With r2SCAN-D4//ωB97X-D3(BJ), we obtain for the bimolecular gas-phase abstraction step F + Ta(CH3)3Cl2 → Ta(CH2)(CH3)2Cl2 + HF (remark: the same calculation in ωB97M-V missed its lab check on transition metals' reaction enthalpies) a H(products) − H(reactants) at 298 K of -168.0 kJ/mol.
Calculations on InGaZnO4 (R3m) with Sb on 4% of the Zn sites (4.9×10²⁰ cm⁻³) (crystal with Ga and Zn in separate layers, periodic array of neutral dopants, at the undoped r2SCAN lattice, site symmetry m, no spin-orbit coupling) with TASK on r2SCAN geometries (remark: not checked against measurements) yield a Fermi level referenced to the CBM in the charged, jellium-compensated undoped cell with as many conduction electrons of 0.718 eV.
With HSE06-D3(BJ)//r2SCAN+rVV10 with a CCSD(T) cluster correction, we obtain for the etch step (*O)3SiF + CF2(g) → (*O)2SiF-CF2-*O (CF2 inserting into the Si-O back bond) on amorphous SiO2 with a surface OH concentration of 4.1 × 10¹⁴ cm⁻² (reactive Si starting with F, O, O, O neighbours at 1.58, 1.60, 1.61, 1.63 Å, losing its 1.60 Å bond, 1.45 nm² simulation cell) (remark: not checked against measurements; one patch of a glass that a learned potential made; one site of one small amorphous model; the reference surface relaxed to a lower form; the surface is metastable, as it has a lower form) an adsorption energy E_ads before reaction (negative = exothermic) of -0.12 eV and a ΔE (separated reactants → product) of -0.11 eV.
Calculations on the reaction Ru(tmm)(CO)3* + O* → Ru(CO)3* + CH2C(CH2)CH2O* on Ru(10-11) (tmm: trimethylenemethane) with optB88-vdW//rev-vdW-DF2 (remark: this method puts whole depositions too far uphill; a ligand is bound by another atom than usual) yield a reaction energy E_rxn, non-interacting separate adsorbates of 0.49 eV.
Calculations on the etch step (*Ge)2GeI2 + HI(g) → (*Ge)GeI3 + *GeH (HI breaking the Ge-Ge back bond; once the site has reacted with 1 HI) on hydrogen-passivated Ge(100)-2×1 surface with one hydrogen atom on each dimer atom (cell area 1.28 nm²) with r2SCAN+rVV10 yield a change in the slab's outward dipole per simulation cell on going from the unreacted surface to the saddle point of -0.32 e Å, a Hirshfeld charge of the reacting I in the TS of -0.25 e, a Hirshfeld charge of the reacting H in the TS of -0.06 e and a shift in the cell's outward dipole moment in the adsorbed-product state, referenced to the surface before the step of -0.16 e Å.
With DFT-r2SCAN, we obtain for an O atom (bonded to 1 Ga and 2 Zn; 3.65 Å from the defect) at an O vacancy holding two H (charge +2; as one H on metal and a hydroxyl; the missing O was bonded to 2 Ga and 1 Zn; nearest metals Ga at 1.7 Å, Zn at 2.0 Å, Ga at 2.9 Å, Zn at 3.0 Å and Ga at 3.3 Å) in amorphous Ga-Zn-O with Ga:Zn = 1:5 (remark: such values missed their lab check; a learned potential made the glass) a ¹⁷O quadrupolar coupling constant C_Q of 4.63 MHz and a quadrupolar asymmetry of 0.71.
With r2SCAN on HSE06 geometries, we obtain for a fluorine–tungsten defect pair (F_{O}–W_{Hf}) in ordered Hf0.5Zr0.5O2 (Pc) (polar orthorhombic phase, Hf and Zr in alternate (001) planes, charge -1, spin 1, on the O site with 2 Hf and 1 Zr at a mean 2.11 Å, about C1 symmetry, nucleus: Zr with 7 O at 2.07 to 2.34 Å and 1 W at 2.81 Å, 2.81 Å from the atom with the most spin) a N↑ − N↓ in the atom's Voronoi cell of -0.070 electrons.
Calculations on O vacancy close to the Ge(001)/GeO2 interface (2.7 Å from interface 1 on the amorphous GeO2 side, bonded to 2 Ge atoms, EF at the valence-band top of Ge, relative to molecular O2) with HISS (remark: one site in one model; not checked against measurements) yield an E^f (q = 0) of 3.79 eV.